DFT results

BaNi2As2 (space group C2/m), (001) surface, 11.9 Å film by GGA-PBEsol (remark: doubtful: it includes the strain energy of another functional's geometry) => specific surface energy 0.91 J/m^2
L12 WCo3, (111) face, 6.2 Å film by EAM (force field) => specific surface energy 2.01 J/m^2
Mg5Zn2O7 (space group C2/m), (001) face, 13.2 Å film by r²SCAN => specific surface energy 1.60 J/m^2
PbCdTe2 (space group R-3m), (11-20) face, 6.7 Å film by PET-MAD-S 1.6 (machine-learned potential) => specific surface energy 0.39 J/m^2
PbS (space group P6_3mc), (11-20) face, 6.2 Å film by r²SCAN => specific surface energy 0.44 J/m^2
TiCrC2 (space group R-3m), (11-20) face, 4.4 Å film by PET-OMat-S (machine-learned potential) => specific surface energy 2.74 J/m^2
GaNbO4 (space group C2/m), (100) face, 11.9 Å film by RPBE (remark: doubtful: it includes the strain energy of another functional's geometry) => specific surface energy 0.92 J/m^2
PbSrNb2O6 (space group I-42m), (100) face, 5.7 Å film by r²SCAN (remark: doubtful: it includes the strain energy of another functional's geometry) => specific surface energy 1.04 J/m^2